Task: estimate the MACE-MPA-0 (machine-learned potential) result for Sc4IrCoFe2 in R-3m.
Answer: mean atomic volume 15.9 Å3/atom